Q: What does r²SCAN give for the (100) MnTa₂Se₄ surface (space group C2/m) (outermost layer a half layer of Mn, subsurface Se)?
A: The tensile surface stress averaged over directions is 0.2 N/m.

Q: What does r²SCAN give for the (001) PrCo₂B₂C surface (space group I4/mmm) (outermost layer a half layer of PrC, subsurface B)?
A: The tensile surface stress averaged over directions is -0.9 N/m.

Q: What does r²SCAN give for the (101̄1) CoNi₄ surface (space group R3̄m) (outermost layer Ni, subsurface Ni and Co)?
A: The tensile surface stress averaged over directions is 1.8 N/m.

Q: What does r²SCAN give for the (101̄0) SmCuSn surface (space group P6₃mc) (outermost layer a half layer of Sm, subsurface CuSn)?
A: The tensile surface stress averaged over directions is 0.0 N/m.

Q: What does r2SCAN+rVV10 give for the (110) zinc-blende mercuric selenide surface (space group F4̄3m) (outermost layer HgSe, subsurface HgSe)?
A: The tensile surface stress averaged over directions is 0.4 N/m.

Task: estimate the r²SCAN result for the (011̄5) K₂SrCr₂O₈ surface (space group R3̄m) (outermost layer O, subsurface 2 O).
Answer: tensile surface stress averaged over directions 0.3 N/m

Q: What does r²SCAN give for the (110) RuPdAl₂ surface (space group P4/mmm) (outermost layer RuPdAl₂, subsurface RuPdAl₂)?
A: The tensile surface stress averaged over directions is 2.8 N/m.

Q: What does r²SCAN give for the (011) surface of CoGe (space group Pnma) (ending in Ge over Co)?
A: The tensile surface stress averaged over directions is -0.1 N/m.

Q: What does r²SCAN give for the (001) Pd₂Al surface (space group Pnma) (outermost layer Pd, subsurface Al)?
A: The tensile surface stress averaged over directions is 1.2 N/m.

Task: estimate the r²SCAN result for the (100) ScPtSi surface (space group Pnma) (outermost layer a half layer of Sc, subsurface PtSi).
Answer: tensile surface stress averaged over directions 0.6 N/m

Task: estimate the r2SCAN+rVV10 result for the (001) C₅H₃ClCuNS surface (space group P2₁/c) (outermost layer H, subsurface H, C (out of CH), C (out of CN), Cl (out of CSCl), C, C, CS (out of CSCl), N (out of CN), H (out of CH), Cu and H).
Answer: tensile surface stress averaged over directions 0.0 N/m

Task: estimate the r²SCAN result for the (103) Zr₂Zn surface (space group I4/mmm) (outermost layer Zr₂Zn, subsurface Zr₂Zn).
Answer: tensile surface stress averaged over directions 1.8 N/m